{"formula": "ReNiSn", "sg": "P-43m", "xc": "DFT-PBEsol", "magnetic moment [μB/atom]": 0.06}
{"formula": "MnFe5CoGe", "sg": "P2/m", "case": "+3% (100) biaxial strain", "xc": "HISS", "remark": "doubtful: the cells may be in different spin or electronic states, so their differences needn't come from the stated change", "magnetic moment [μB/atom]": 2.54}
{"formula": "BaRhSeO6", "sg": "P312", "case": "on the lattice of BaRhTeO6", "xc": "DFT-PBEsol", "magnetic moment [μB/atom]": 0.11}
{"formula": "Cu2FeAlO4", "sg": "P312", "xc": "DFT-r2SCAN", "remark": "doubtful", "magnetic moment [μB/atom]": 0.62}
{"formula": "MgMnSi", "sg": "P4/nmm", "case": "+2.4% strain along [001], no Poisson relaxation", "xc": "DFT-PBEsol", "magnetic moment [μB/atom]": 0.59}
{"formula": "Mn5CoSi6", "sg": "Immm", "xc": "BEEF-vdW", "remark": "not the ground state", "magnetic moment [μB/atom]": 0.72}
{"formula": "Ti3Co2Cu2", "sg": "I4/mmm", "case": "at 3 GPa", "xc": "AM05", "magnetic moment [μB/atom]": 0.06}
{"formula": "MnAs2O6", "sg": "P-31m", "xc": "MS2", "magnetic moment [μB/atom]": 0.56}
{"formula": "Pt7Ni5", "sg": "Pmm2", "case": "+2% (010) biaxial strain", "xc": "DFT-HSE06", "magnetic moment [μB/atom]": 0.61}
{"formula": "Fe3Au8", "sg": "C2/m", "case": "magnetic ordering: ferromagnetic", "xc": "mBEEF", "magnetic moment [μB/atom]": 0.91}
{"formula": "MnGa2", "sg": "I4/mmm", "xc": "PBEsol+SOC", "magnetic moment [μB/atom]": 0.32}
{"formula": "V5MoFe4", "sg": "P4/mmm", "xc": "rVV10", "remark": "doubtful", "magnetic moment [μB/atom]": 0.26}